DFT results

r2SCAN+rVV10 predicts that monoclinic MoSbO5 in Pc has a volume of 12.5 Å3/atom.

r2SCAN+rVV10 predicts that AcSbS3 in P21/c has a magnetic moment per atom of 0.00 μ_B/atom.

r2SCAN predicts that hexagonal Mn2Mo in P6_3/mmc has a theoretical density of 8.42 g/cc, a formation energy with respect to competing phases of 99 meV/atom, a cohesive energy of the solid of 3.93 eV/atom and a N(EF) of 0.74 per eV per atom.

r2SCAN predicts that trigonal Ti2MgCN2 in P-3m1 has a theoretical density of 4.47 g/cc, a formation energy with respect to competing phases of 26 meV/atom, a cohesive energy of the solid of 6.07 eV/atom and a N(EF) of 0.10 per eV per atom.

r2SCAN+rVV10 gives triclinic AuSe3 in P-1 a magnetic moment per atom of 0.00 μ_B/atom.

r2SCAN+U predicts that orthorhombic CoF3 in Pnma has a calculated smallest direct band-gap energy Eg,dir of 2.42 eV.

r2SCAN+rVV10 predicts that a (010) slab of orthorhombic Cr2Se2IBr in Pmm2 has a specific surface energy of 0.45 J m-2.

r2SCAN predicts that In2RuO5 in C2/c has a theoretical density of 6.94 g/cc, a formation energy with respect to competing phases of 93 meV/atom and a cohesive energy of the solid of 4.67 eV/atom.

r2SCAN predicts that a (001) slab of tetragonal AuCu4Li2AsCl in P4/nmm has a specific surface energy of 0.21 J m-2.

r2SCAN+U+rVV10 gives VOF2 in Pmma a volume of 13.1 Å3/atom.

r2SCAN gives orthorhombic Cr2Si in Pnma a volume of 13.3 Å3/atom.

r2SCAN gives orthorhombic AlGe2N3 in Pca2_1 a theoretical density of 4.65 g/cc, a formation energy with respect to competing phases of 91 meV/atom and a cohesive energy of the solid of 4.83 eV/atom.

r2SCAN+rVV10 predicts that monoclinic Zn2CO3S in P2 has a formation energy per atom of -1.38 eV/atom.

r2SCAN predicts that tetragonal AlHfBa in P4/nmm has a formation energy per atom of -0.02 eV/atom.

r2SCAN predicts that CrRu6Ga4Al in Immm has a site magnetic moment (max.) of 2.48 μ_B, a saturation magnetic polarisation Js of 0.07 T, a Fermi-level spin polarization magnitude of 37 % and an energy change from FM to the most stable non-FM ordering of 12 meV per magnetic atom.

PBEsol gives MgV2Pd2 in I4/mmm (remark: the magnetic order is undecided) a site magnetic moment (max.) of 0.41 μ_B, a saturation magnetic polarisation Js of 0.16 T, a Fermi-level spin polarization magnitude of 37 % and an energy change from FM to the most stable non-FM ordering of 1 meV per magnetic atom.

r2SCAN+rVV10 predicts that rhombohedral TlRb3At4 in R-3m has a volume of 50.0 Å3/atom.

r2SCAN+rVV10 predicts that Bi2ZnFeTe5 in Pm has a theoretical density of 6.88 g/cc, a formation energy with respect to competing phases of 38 meV/atom and a cohesive energy of the solid of 2.94 eV/atom.

HSE06 predicts that monoclinic Cd3Na2S6 in C2 has a calculated band-gap energy of 1.66 eV.

r2SCAN predicts that the (11-20) surface of MgTi4Mn2 in R-3m has a workfunction of 4.08 eV.

r2SCAN gives rhombohedral Ir2ScAgO6 in R3 (remark: the magnetic order is undecided) a magnetic moment per atom of 0.20 μ_B/atom.

r2SCAN+rVV10 predicts that SiSe in P-4m2 has a formation energy per atom of -0.31 eV/atom.

r2SCAN predicts that hexagonal Pd9Mn3LaSrSb3P4 in P-6 has a site magnetic moment (max.) of 4.13 μ_B, a saturation magnetic polarisation Js of 0.00 T, a Fermi-level spin polarization magnitude of 0.00 % and an energy change from FM to the most stable non-FM ordering of -10 meV per magnetic atom.

r2SCAN gives hexagonal Ti4PtN3 in P6_3/mmc a formation energy per atom of -1.68 eV/atom.